First-principles data

r2SCAN meta-GGA gives MoCu3Al6 (space group P3m1, No. 156) a volumetric mass density of 4.912 g cm⁻³, an average nearest-neighbour interatomic distance of 2.503 Å, a length of lattice vector a of 4.098 Å, a c lattice constant of 10.42 Å and a mean bond length between the Mo site and its 11 nearest neighbours of 2.703 Å. HSE06 hybrid DFT predicts that In6NSb2PAs2 (space group Cm, No. 8) ((001)-plane biaxial strain: +1.2%) has a calculated energy band gap of 0.00 eV. AM05 gives ordered TaW0.2Mo0.8 (space group P4/mmm, No. 123) a density of states within about 0.2 eV of the Fermi energy of 0.731 states/eV per atom. r2SCAN meta-GGA predicts that SrSn3Ti4O12 (space group Amm2, No. 38) (-1% [010] uniaxial strain) has an elastic strain energy of 0.526 meV/atom and a uniaxial stress σ (positive in tension) of -1.306 GPa. r2SCAN+D3(BJ) predicts that SeO2 (space group Pmc2_1, No. 26) (+2% biaxial strain parallel to (010), zero out-of-plane strain) has a strong-absorption onset (α = 10 μm⁻¹) of 4.382 eV, a R(589 nm) of 13.29 %, a real refractive index (589 nm) of 2.147, an absorption index k at 589 nm of 0.000, a real refractive index (193 nm) of 1.998 and an absorption index k at 193 nm of 1.424. In experiments on unstrained SeO2 (P42/mbc), the refractive index is 1.76 (at 589 nm). r2SCAN meta-GGA gives ordered MoIn0.5Ga0.5O4 (space group Imm2, No. 44) (at 2.5 GPa) a magnetization M of 0.17 μB per atom. r2SCAN meta-GGA predicts that Ba2TlPCl2 (space group P-6m2, No. 187) (-1.5% [1-100] uniaxial strain) (remark: without LO-TO splitting) has a highest Γ-point phonon frequency of 252 cm^-1. r2SCAN meta-GGA predicts that SnC (space group P63mc) (-1.6% uniaxial strain along [11-20]) has a volume of 15.9 A^3/atom. DFT (PBEsol) predicts that LiSbO3 (space group R-3c, No. 167) has a volumetric mass density of 5.610 g cm⁻³, an average nearest-neighbour interatomic distance of 1.927 Å, a length of lattice vector a of 5.183 Å, a c lattice constant of 13.49 Å and a mean bond length between the Sb site and its 6 nearest neighbours of 1.991 Å. HSE06 hybrid DFT predicts that Bi3RuFe2O9 (space group C2/m, No. 12) has a largest local magnetic moment (spin contribution) of 4.197 Bohr magnetons. DFT-LDA gives Cs2HfO3 (space group Cmce, No. 64) (remark: doubtful: it includes the strain energy of another functional's geometry) a total-energy difference E − E_P21/c of -25.84 meV/atom. r2SCAN meta-GGA predicts that ZrNbGaC (space group P3m1) has a density of states within about 0.4 eV of the Fermi energy of 0.332 states/eV per atom.